formula & space group & functional & result \\
\hline
AgKCsBr₃ & P2₁/m & r2SCAN+rVV10 & mean Bader basin volume (Cs) 38.7 Å³; mean Bader basin volume (K) 21.2 Å³; mean Bader basin volume (Ag) 22.7 Å³; mean Bader basin volume (Br) 42.1 Å³ \\
AgBO₂ & C2/m & r2SCAN meta-GGA & mean Bader basin volume (Ag) 21.0 Å³; mean Bader basin volume (B) 1.2 Å³; mean Bader basin volume (O) 13.4 Å³ \\
SnGaSbO₆ & P3̄1c & r2SCAN meta-GGA & mean Bader basin volume (Ga) 6.8 Å³; mean Bader basin volume (Sn) 10.1 Å³; mean Bader basin volume (Sb) 8.7 Å³; mean Bader basin volume (O) 12.3 Å³ \\
ThPbTl₂S₄ & P2/m & r2SCAN+rVV10 & mean Bader basin volume (Tl) 30.9 Å³; mean Bader basin volume (Pb) 24.4 Å³; mean Bader basin volume (Th) 21.2 Å³; mean Bader basin volume (S) 29.5 Å³ \\
Sc₃Ge₇ & Cmmm & r2SCAN meta-GGA & mean Bader basin volume (Sc) 11.3 Å³; mean Bader basin volume (Ge) 21.1 Å³ \\
CaRb₂CsF₅ & Immm & r2SCAN meta-GGA & mean Bader basin volume (Cs) 36.6 Å³; mean Bader basin volume (Rb) 26.1 Å³; mean Bader basin volume (Ca) 11.2 Å³; mean Bader basin volume (F) 17.3 Å³ \\
Y₅As₂O₁₀Cl & C2/m & r2SCAN meta-GGA & mean Bader basin volume (Y) 12.8 Å³; mean Bader basin volume (As) 13.7 Å³; mean Bader basin volume (O) 14.1 Å³; mean Bader basin volume (Cl) 27.2 Å³ \\
NpTlSe₂F & P2₁/m & r2SCAN+rVV10 & mean Bader basin volume (Tl) 31.3 Å³; mean Bader basin volume (Np) 19.9 Å³; mean Bader basin volume (Se) 35.5 Å³; mean Bader basin volume (F) 17.0 Å³ \\
BiErBa₂O₆ & C2/m & r2SCAN meta-GGA & mean Bader basin volume (Ba) 23.3 Å³; mean Bader basin volume (Er) 12.1 Å³; mean Bader basin volume (Bi) 12.0 Å³; mean Bader basin volume (O) 14.3 Å³ \\
C₈H₁₄CaN₄O₈S₂ & P1̄ & r2SCAN+rVV10 & mean Bader basin volume (Ca) 12.1 Å³; mean Bader basin volume (C) 7.6 Å³; mean Bader basin volume (O) 16.7 Å³; mean Bader basin volume (N) 13.4 Å³; mean Bader basin volume (H) 2.7 Å³; mean Bader basin volume (S) 28.7 Å³ \\
In₃Zr₄Sc₂C₃ & C2/c & r2SCAN meta-GGA & mean Bader basin volume (Sc) 11.1 Å³; mean Bader basin volume (Zr) 14.8 Å³; mean Bader basin volume (In) 30.7 Å³; mean Bader basin volume (C) 15.9 Å³ \\
SnInAuS₃ & Cmcm & r2SCAN meta-GGA & mean Bader basin volume (Au) 25.0 Å³; mean Bader basin volume (In) 15.3 Å³; mean Bader basin volume (Sn) 21.7 Å³; mean Bader basin volume (S) 25.7 Å³ \\
AuAg₅Mg₂ & Pbam & r2SCAN meta-GGA & mean Bader basin volume (Mg) 6.1 Å³; mean Bader basin volume (Ag) 20.5 Å³; mean Bader basin volume (Au) 24.9 Å³ \\
ThBeAcN₃ & P2₁/m & r2SCAN meta-GGA & mean Bader basin volume (Be) 1.7 Å³; mean Bader basin volume (Ac) 22.7 Å³; mean Bader basin volume (Th) 19.9 Å³; mean Bader basin volume (N) 17.3 Å³ \\
CaMgGe2 & Pnma & r2SCAN meta-GGA & mean Bader basin volume (Ca) 15.0 Å³; mean Bader basin volume (Mg) 7.4 Å³; mean Bader basin volume (Ge) 33.2 Å³ \\
Zr₄HfSc₇ & P2/m & r2SCAN meta-GGA & mean Bader basin volume (Sc) 17.0 Å³; mean Bader basin volume (Hf) 30.9 Å³; mean Bader basin volume (Zr) 32.9 Å³ \\
Sr2Pd2Au15 & R-3m & r2SCAN meta-GGA & mean Bader basin volume (Sr) 18.5 Å³; mean Bader basin volume (Pd) 18.1 Å³; mean Bader basin volume (Au) 19.9 Å³ \\
Co₂TaB₂ & P2₁/m & r2SCAN meta-GGA & mean Bader basin volume (Ta) 11.9 Å³; mean Bader basin volume (Co) 10.2 Å³; mean Bader basin volume (B) 7.9 Å³ \\
TiPaRbO₅ & C2/c & r2SCAN meta-GGA & mean Bader basin volume (Rb) 25.1 Å³; mean Bader basin volume (Pa) 16.1 Å³; mean Bader basin volume (Ti) 8.7 Å³; mean Bader basin volume (O) 17.8 Å³ \\
Al₉Ni₄La₁₁ & Cmmm & r2SCAN meta-GGA & mean Bader basin volume (La) 24.3 Å³; mean Bader basin volume (Ni) 20.9 Å³; mean Bader basin volume (Al) 27.2 Å³ \\
Cu₂BiLaO₂S₂ & P4mm & r2SCAN meta-GGA & mean Bader basin volume (La) 18.6 Å³; mean Bader basin volume (Bi) 18.9 Å³; mean Bader basin volume (Cu) 12.5 Å³; mean Bader basin volume (O) 12.5 Å³; mean Bader basin volume (S) 22.3 Å³ \\
BeCdTe₂ & Pmc2₁ & r2SCAN+rVV10 & mean Bader basin volume (Cd) 23.5 Å³; mean Bader basin volume (Be) 3.2 Å³; mean Bader basin volume (Te) 42.6 Å³ \\
C₉H₈AgN₅O₃S₂ & P2₁ & r2SCAN+rVV10 & mean Bader basin volume (Ag) 19.9 Å³; mean Bader basin volume (C) 9.1 Å³; mean Bader basin volume (O) 15.7 Å³; mean Bader basin volume (N) 12.2 Å³; mean Bader basin volume (H) 5.6 Å³; mean Bader basin volume (S) 21.2 Å³ \\
Sc₄CuC₂Bi & P6̄m2 & r2SCAN meta-GGA & mean Bader basin volume (Sc) 10.9 Å³; mean Bader basin volume (Cu) 24.9 Å³; mean Bader basin volume (C) 18.4 Å³; mean Bader basin volume (Bi) 33.8 Å³ \\